Calculated properties

- Mn3Si (Fm-3m), (110) surface: r²SCAN work function 4.74 eV
- CrB-type TaB, (131) surface plane: r²SCAN work function 3.72 eV; vs observed: TaB (Cmcm): work function = 2.89 eV
- monoclinic Sc2CoGe2 (C2/m, monoclinic), (20-1) surface plane: r²SCAN work function 3.32 eV
- Cu3SiTe4 (I-42m), (001) surface: r2SCAN+rVV10 work function 5.14 eV
- tetragonal Ca5Si3 (I4/mcm, tetragonal), (112) surface plane: r²SCAN work function 2.26 eV
- orthorhombic Co2Ge (Pnma, orthorhombic), (100) surface plane: r²SCAN work function 4.55 eV
- cubic Al (Fm-3m, cubic), (110) surface plane: r²SCAN work function 4.02 eV; vs observed: work function = 4.06 eV (fcc, (110) face)
- MoRhP (Pnma), (111) surface: r²SCAN work function 4.53 eV
- tetragonal MnCo5Ga2 (I4/mmm, tetragonal), (100) surface plane: r²SCAN work function 4.80 eV
- CrB-type MnB, (101) surface plane: r²SCAN work function 4.87 eV
- orthorhombic Fe4Ni (Fmmm, orthorhombic), (010) surface plane: r²SCAN work function 4.78 eV
- tetragonal FeCo5Ga2 (P4/mmm, tetragonal), (111) surface plane: r²SCAN work function 4.39 eV
- tetragonal La2Au2Cd (P4/mbm, tetragonal), (210) surface plane: r²SCAN work function 3.68 eV
- orthorhombic Pt4Si (Pbcm, orthorhombic), (010) surface plane: r²SCAN work function 5.35 eV
- ScTi4N5 (R-3m), (10-17) surface: r²SCAN work function 2.23 eV
- tetragonal HfCuSiAs (P4/nmm, tetragonal), (103) surface plane: r²SCAN work function 4.33 eV
- monoclinic TaV5C4 (C2/m, monoclinic), (11-2) surface plane: r²SCAN work function 4.14 eV
- orthorhombic LiPtZn3 (Cmcm, orthorhombic), (130) surface plane: r²SCAN work function 3.37 eV
- tetragonal LiFe3Ni12 (P4/mmm, tetragonal), (112) surface plane: r²SCAN work function 4.47 eV
- tetragonal HfMn2Ga5 (I4/mmm, tetragonal), (116) surface plane: r²SCAN work function 4.24 eV
- tetragonal MnCo2Ga3 (P4/mmm, tetragonal), (111) surface plane: r²SCAN work function 4.50 eV
- hexagonal CaNi3Zn2 (P6/mmm, hexagonal), (30-31) surface plane, spin polarisation off: r²SCAN work function 3.76 eV
- Co2FeSi (Fm-3m), (331) surface: r²SCAN work function 4.37 eV
- orthorhombic CoInGe (Pnma, orthorhombic), (001) surface plane: r²SCAN work function 4.19 eV
- hexagonal CaRh3B2 (P6/mmm, hexagonal), (21-31) surface plane: r²SCAN work function 3.72 eV
- Sc5O7 (P-1), (2-11) surface: r²SCAN work function 1.39 eV
- L12 MnZn3 (Pm-3m, cubic), (110) surface plane: r²SCAN work function 4.35 eV
- orthorhombic MnCo5 (Cmmm, orthorhombic), (311) surface plane: r²SCAN work function 4.76 eV
- YCu (Cmcm), (010) surface: r²SCAN work function 3.02 eV
- tetragonal ReNi (P4/mmm, tetragonal), (001) surface plane: r²SCAN work function 4.23 eV
- L21 Co2CrAl, (210) surface plane: r²SCAN work function 4.27 eV
- rhombohedral Mg2Rh3Si (R-3m, rhombohedral), (01-15) surface plane: r²SCAN work function 4.14 eV